DFT results

formula	system	functional	remark	result
the reaction Co(iPr-dad)2* → Co(iPr-dad)* + iPr-dad* on Co/Si-terminated CoSi2(110)	iPr-dad: 1,4-diisopropyl-1,4-diazabutadiene	RPBE//rev-vdW-DF2	this method puts whole depositions too far uphill	reaction energy (each species adsorbed separately) -2.67 eV
amorphous SiO₂ surface with 4.1 OH groups per square nanometer	reaction O-H* + O-Y(MeCp)2* → (O)2Y(MeCp)* + MeCpH (later ligand exchange; following O-H* + Y(MeCp)3 → O-Y(MeCp)2* + MeCpH; the grafted Y is bonded to one O and one OH of the surface), cell area 1.45 nm²	rev-vdW-DF2//r2SCAN+rVV10	not checked against measurements; one patch of a glass that a learned potential made	reaction energy (to the separated products) 1.79 eV; reaction energy (to the separated products, at the best site found) 1.24 eV; reaction energy (to the adsorbed products, before desorption) -0.02 eV; desorption energy of the gaseous product 1.81 eV
HI* + O* → OH* + I* on the aluminum-terminated (10-11) surface of Ni₂Al₃	-	rev-vdW-DF2	not checked against measurements	reaction energy (each species adsorbed separately) -1.45 eV
the reaction CH3N(CH3)CH2CHN(CH3)CH3* → CH3N(CH3)CHCH2* + N(CH3)2* on Al-terminated NiAl(100)	-	r2SCAN+rVV10//rev-vdW-DF2	not checked against measurements	reaction energy (each species adsorbed separately) -1.54 eV
the reaction Al(C2H5)3Cl* + ZrCp2Cl* → Zr(C2H5)Cp2Cl* + Al(C2H5)2Cl* on Al-terminated D023-ZrAl3(110)	-	r2SCAN+rVV10//rev-vdW-DF2	this method puts whole depositions too far uphill	reaction energy (each species adsorbed separately) -0.07 eV
the reaction CH3I* → CH3* + I* on Si/Ti-terminated C54-TiSi2(131) (axes a < b < c)	-	r2SCAN+rVV10//rev-vdW-DF2	not checked against measurements	reaction energy (each species adsorbed separately) -1.64 eV
CH₃C(C)(O)O(a) → CH₃C(O)O(a) + C(a) on the iridium (100) surface	-	optB88-vdW//rev-vdW-DF2	not checked against measurements	reaction energy (each species adsorbed separately) -1.41 eV
surface step SiH₃CH₃* → CH₃* + SiH₃* on Si-terminated tetragonal WSi₂(112) with a preadsorbed Si coverage of 14.5 nm⁻²	supercell area of 1.24 nm²	optB88-vdW//rev-vdW-DF2	not checked against measurements; the surface itself rearranges; the layer rearranges into a lower form than its reference; an adsorbed state may be short-lived; the search may have missed a lower arrangement of the layer	reaction energy (each species adsorbed separately) -1.92 eV
CaMgSi₂O₆ (amorphous)	reaction Ca-O + NH3 → Ca-NH2 + H-O of one molecule with one Ca-O bond, one scissile bond of 2.38 Å picked for a low-energy TS, attacked Ca centre bearing 5 O, departing O bearing 1 Si and 3 Ca at 112°, 118° and 136° to the scissile bond	rev-vdW-DF2 on r2SCAN+rVV10 geometries	the same calculation in r2SCAN+rVV10 missed its lab check on reaction energies; a learned potential made the glass; other bonds change too; the search is unsure in glasses with a metal	reaction energy (from the free gas and the empty glass, negative if favourable) 0.87 eV
reaction Al(C2H5)* + H* → Al* + C2H6* on Al/Cu-terminated θ-CuAl2(101)	-	r2SCAN+rVV10//rev-vdW-DF2	this method puts whole depositions too far uphill	reaction energy (each species adsorbed separately) 0.05 eV
amorphous La2O3	reaction La-O + H2O → La-OH + H-O of one molecule with one La-O bond, lowest found in a search over such bonds	PBE0-D3(BJ) on r2SCAN+rVV10 geometries	the same calculation in r2SCAN+rVV10 missed its lab check on reaction energies; a learned potential made the glass; the search is unsure in glasses with a metal; the attacked bond doesn't fully break	reaction energy (from the free gas and the empty glass, negative if favourable) -2.18 eV
the reaction Rh(acac)(cod)* + O* → Rh(cyclo[CCH2CH2CHCHCH2CH2CH])(acac)* + OH* on Rh(211)	acac: acetylacetonate, cod: 1,5-cyclooctadiene	optB88-vdW//rev-vdW-DF2	this method puts whole depositions too far uphill; an adsorbate's ring lies on the surface, and has nearly left its metal	reaction energy (each species adsorbed separately) -0.46 eV
H/Si(100)-(2×1) with H-Si-Si-H dimers	etch step (*Si)2(*SiH)SiH + H(g) → (*Si)(*SiH)SiH2 + *Si• (H• breaking the Si-Si back bond; biaxially strained by +2%), cell area 1.23 nm²	HSE06-D3(BJ)//r2SCAN+rVV10	not checked against measurements	reaction energy (from the separated reactants to the product) -0.99 eV
reaction of adsorbed MoF₆ with adsorbed Si(CH₃)₃ to form adsorbed MoF₅ and SiF(CH₃)₃ on Mo(110)	-	rev-vdW-DF2	this method puts whole depositions too far uphill; an adsorbed state has a lower form, perhaps behind a barrier	reaction energy (each species adsorbed separately) -1.33 eV
splitting of surface-bound OH into adsorbed hydrogen and oxygen atoms on Al/Ru-terminated RuAl(110)	-	rev-vdW-DF2	not checked against measurements	reaction energy (each species adsorbed separately) -0.62 eV
elementary step cyclo[CCHCH₂CHCCHCH₂CH]* → cyclo[CCCH₂CHCCHCH₂CH]* + H* on the Pt(111) surface	-	rev-vdW-DF2	not checked against measurements	reaction energy (each species adsorbed separately) 0.21 eV